{"compound": "CeVO4F", "space_group": "C2/m", "method": "r2SCAN+U", "bulk modulus B [GPa]": 88}
{"compound": "V4CoNiO12", "space_group": "P1", "method": "r2SCAN+U", "bulk modulus B [GPa]": 104}
{"compound": "Ca6YMnB6O18", "space_group": "P-1", "method": "r2SCAN+U", "bulk modulus B [GPa]": 59}
{"compound": "PtCaGe3", "space_group": "I4mm", "method": "r²SCAN", "bulk modulus B [GPa]": 93}
{"compound": "Ga2MgGeN4", "space_group": "Pmn2_1", "method": "r²SCAN", "bulk modulus B [GPa]": 180}
{"compound": "NiGd6Te2", "space_group": "P-62m", "method": "r²SCAN", "bulk modulus B [GPa]": 57}
{"compound": "Li2CsBS3", "space_group": "Pnma", "method": "r2SCAN+rVV10", "bulk modulus B [GPa]": 26}
{"compound": "FeSbO4", "space_group": "Cmmm", "method": "r2SCAN+U", "bulk modulus B [GPa]": 203}
{"compound": "VSeCl", "space_group": "I-4m2", "method": "r²SCAN", "bulk modulus B [GPa]": 41}
{"compound": "Al3Ni2Y", "space_group": "P6/mmm", "method": "r²SCAN", "bulk modulus B [GPa]": 123}
{"compound": "Sc4GeTe4", "space_group": "P41", "method": "r2SCAN+rVV10", "bulk modulus B [GPa]": 53}
{"compound": "Ag2MgGeSe4", "space_group": "I-4", "method": "r²SCAN", "bulk modulus B [GPa]": 51}
{"compound": "CuGePS", "space_group": "R3m", "method": "r2SCAN+rVV10", "bulk modulus B [GPa]": 90}
{"compound": "NeP2", "space_group": "P-3m1", "method": "r2SCAN+D4", "bulk modulus B [GPa]": 19}
{"compound": "Hf2CuGe4", "space_group": "Cmcm", "method": "r²SCAN", "bulk modulus B [GPa]": 127}
{"compound": "Ga2ZnGeN4", "space_group": "I-42m", "method": "r²SCAN", "bulk modulus B [GPa]": 192}